Task: estimate the RPBE//rev-vdW-DF2 result for the reaction CHCF2* → CCF2* + H* on Rh(100) (remark: not checked against measurements).
Answer: reaction energy at infinite separation of the adsorbed species -0.45 eV

Task: estimate the RPBE//rev-vdW-DF2 result for the decomposition of SiBr2N(CH3)2* into SiBrN(CH3)2* and Br* over Si/Ti-terminated TiSi2(131) in the C54 phase (lattice constants ordered a < b < c) (remark: not checked against measurements; a bond is so stretched that an adsorbate may be little more than its pieces; a pose with a barely broken bond is lower).
Answer: reaction energy at infinite separation of the adsorbed species -0.39 eV

Task: estimate the optB88-vdW//rev-vdW-DF2 result for the reaction Ir(C2H4)2(acac)* + O* → Ir(CH3C(O)CHC(CH2)O)(C2H4)2* + OH* on Ir(100) (acac: acetylacetonate) (remark: this method puts whole depositions too far uphill; a bond is so stretched that an adsorbate may be little more than its pieces).
Answer: reaction energy at infinite separation of the adsorbed species -0.84 eV

Task: estimate the RPBE//rev-vdW-DF2 result for the reaction AlH2(EtCp)* → AlH(EtCp)* + H* on Al/Ru-terminated RuAl(110) (remark: this method puts whole depositions too far uphill; an adsorbate's ring lies on the surface, and has nearly left its metal).
Answer: reaction energy at infinite separation of the adsorbed species 0.08 eV

Task: estimate the RPBE//r2SCAN+rVV10 result for the etch step *Al + *OH + HF(g) + HF(g) → *Al-F + HF(g) + H2O(g) (HF turning OH into H2O, with a second HF as the proton's relay) on hydroxylated Al2O3(0001) facet (alpha phase, bridge-site OH at 15.3 per nm²) (1.37 nm² supercell) (remark: not checked against measurements).
Answer: most favorable ΔEr among the sites examined, with reactants and products both at infinite separation -0.83 eV

Task: estimate the optB88-vdW//rev-vdW-DF2 result for the reaction Cu(Cp)* → Cu* + (Cp)* on Al/Cu-terminated η2-CuAl(001) (axes b < c < a) (remark: this method puts whole depositions too far uphill).
Answer: reaction energy at infinite separation of the adsorbed species -0.06 eV

Task: estimate the r2SCAN+rVV10//rev-vdW-DF2 result for the reaction Cu(dmap)2* → Cu(dmap)* + dmap* on Al/Cu-terminated θ-CuAl2(101) (dmap: 1-dimethylamino-2-propoxide) (remark: this method puts whole depositions too far uphill; a bond is so stretched that an adsorbate may be little more than its pieces).
Answer: reaction energy at infinite separation of the adsorbed species -1.61 eV

Task: estimate the r2SCAN+rVV10 result for the etch step F2(g) → F (on a further I) + F (on a further I), with none of the surface's bonds parted, and I-I formed (the first reaction of F2 near the Ge-Ge dimer bond of (*Ge)2(*GeI)GeI) on Ge(100)-(2×1), with one I on each dimer atom (1.28 nm² cell) (remark: not checked against measurements).
Answer: E_rxn (product minus isolated reactants) -1.86 eV

Q: What does optB88-vdW//rev-vdW-DF2 give for Al(acac)(CH3)(a) → Al(acac)(a) + CH3(a) at Ru(10-11) (acac: acetylacetonate) (remark: this method puts whole depositions too far uphill)?
A: The reaction energy at infinite separation of the adsorbed species is 0.13 eV.

Task: estimate the optB88-vdW//rev-vdW-DF2 result for the reaction HfCpCl* → Hf(Cp)* + Cl* on Si-terminated HfSi(210) (axes b < c < a) (remark: this method puts whole depositions too far uphill).
Answer: reaction energy at infinite separation of the adsorbed species 0.91 eV

Task: estimate the optB88-vdW//rev-vdW-DF2 result for SiH2SiH2* → 2 SiH2* on Co/Si-terminated CoSi2(110) (remark: not checked against measurements).
Answer: reaction energy at infinite separation of the adsorbed species 0.50 eV

Q: What does rev-vdW-DF2 give for dissociation of adsorbed CH3CH2CH2CH3 into CH3CH2CH2CH2* and H* on Al-terminated Ni2Al3(10-11) (remark: not checked against measurements)?
A: The reaction energy at infinite separation of the adsorbed species is -0.38 eV.

Task: estimate the RPBE//r2SCAN+rVV10 result for the etch step (*Ge)2(*SiH)Ge• + IF5(g) → (*Ge)2(*SiH)GeF + IF4(g) (the dangling bond taking F from IF5) on (100) surface of Si0.5Ge0.5 in the 2×1 reconstruction with one H at each end of every dimer (cell area 1.22 nm²) (remark: not checked against measurements; one random arrangement of the alloy; other bonds change too).
Answer: overall reaction energy (isolated reactants to isolated products) -1.07 eV, relative energy of the adsorbed product state (separated reactants = 0) -2.13 eV and E_des of the gaseous product 1.06 eV

Task: estimate the r2SCAN+rVV10 result for the reaction Ga(CH3)3(g) + NH2* → NH(Ga(CH3)2)* + CH4(g) (exchange with a surface group; the two bonds swap partners) at a surface Al atom on otherwise clean AlN(10-10) (a neighbouring N bears H, 1.23 nm² cell) (remark: not checked against measurements; other bonds change too; the reference surface relaxed to a lower form; the surface rearranged as it relaxed).
Answer: reaction energy ΔE, separated reactants → separated products -1.67 eV and energy change from separated reactants to products still adsorbed on the surface -1.34 eV

Task: estimate the RPBE//r2SCAN+rVV10 result for the reaction Sb(CH3)3(g) → Sb(CH3)2* + CH3* (dissociative adsorption) at the two atoms of one dimer (bare As and bare As) on clean InAs(001)-β2(2×4) (the dimer is a top one, 2.96 nm² cell) (remark: not checked against measurements).
Answer: E(product, best site found) − E(separated reactants) 0.42 eV

Task: estimate the RPBE//r2SCAN+rVV10 result for the reaction O-H* + O-Sn(OH)3* → (O)2Sn(OH)2* + H2O (condensation; following O-H* + SnCl4 → O-SnCl3* + HCl and then O-SnCl3* + H2O → O-SnCl2(OH)* + HCl and then O-SnCl2(OH)* + H2O → O-SnCl(OH)2* + HCl and then O-SnCl(OH)2* + H2O → O-Sn(OH)3* + HCl; the grafted Sn is bonded to one O and one OH of the surface) on hydroxylated rutile SnO2(110) with 4.7 terminal OH and 4.7 bridging OH per nm² (1.29 nm² supercell) (remark: not checked against measurements; sensitive to the slab's thickness).
Answer: overall reaction energy, products separated 0.58 eV, reaction energy to separated products at the most favourable site found 0.40 eV, ΔE(ads. products), pre-desorption reaction energy 0.00 eV and energy required to desorb the gaseous product 0.58 eV

Task: estimate the optB88-vdW//rev-vdW-DF2 result for the reaction CH2CHNH2* → CHCHNH2* + H* on Ni/Si-terminated NiSi(010) (axes b < a < c) (remark: not checked against measurements).
Answer: reaction energy at infinite separation of the adsorbed species 0.60 eV

Task: estimate the r2SCAN+rVV10//rev-vdW-DF2 result for dissociation of adsorbed CH3I into CH3* and I* on Si-terminated Mo5Si3(110) (remark: not checked against measurements).
Answer: reaction energy at infinite separation of the adsorbed species -1.69 eV

Task: estimate the r2SCAN+rVV10//rev-vdW-DF2 result for the elementary step *SiBrCl2 → *SiCl2 + *Br on tetragonal-phase MoSi2(110) with mixed Mo/Si termination (remark: not checked against measurements).
Answer: reaction energy at infinite separation of the adsorbed species -0.31 eV

Task: estimate the rev-vdW-DF2 result for the reaction CNH2* → CNH* + H* on Al-terminated D023-ZrAl3(110) (remark: not checked against measurements).
Answer: reaction energy at infinite separation of the adsorbed species -0.01 eV

Task: estimate the r2SCAN+rVV10//rev-vdW-DF2 result for H loss from SiH2Cl2* to give SiHCl2* and H* on the Si-terminated (112) facet of tetragonal-phase WSi2 already carrying 12.9 O adatoms per nm² (supercell area of 1.24 nm²) (remark: not checked against measurements; the surface itself rearranges; may include a further rebuilding of the surface).
Answer: reaction energy at infinite separation of the adsorbed species -0.42 eV

Task: estimate the RPBE//r2SCAN+rVV10 result for the reaction (O)2AlCl* + H2O → (O)2Al(OH)* + HCl (co-reactant's ligand exchange; following O-H* + AlCl3 → O-AlCl2* + HCl and then O-H* + O-AlCl2* → (O)2AlCl* + HCl; the grafted Al is bonded to two O and one OH of the surface) on OH-terminated amorphous SiO2 (4.1 OH nm⁻²) (cell area 1.45 nm²) (remark: not checked against measurements; one patch of a glass that a learned potential made).
Answer: overall reaction energy ΔE (isolated reactants → isolated products) 0.41 eV, E_rxn at the preferred site among those considered (non-interacting reactants to non-interacting products) 0.31 eV, relative energy of the adsorbed product state before desorption (separated reactants = 0) 0.48 eV and ΔE_des (gaseous product) -0.06 eV

Q: What does optB88-vdW//rev-vdW-DF2 give for the reaction MoCp(NO)* → Mo(NO)* + (Cp)* on Mo(111) (remark: this method puts whole depositions too far uphill)?
A: The reaction energy at infinite separation of the adsorbed species is -0.04 eV.

Task: estimate the RPBE//r2SCAN+rVV10 result for the etch step (*Si)(*SiH)2SiF + H2O2(g) → (*SiH)2SiF(OH) + *Si(OH) (H2O2 breaking the Si-Si back bond) on hydrogen-terminated silicon (110) with one Si-H bond per top-layer atom (cell area 1.25 nm²) (remark: not checked against measurements).
Answer: E_rxn (product minus isolated reactants) -3.88 eV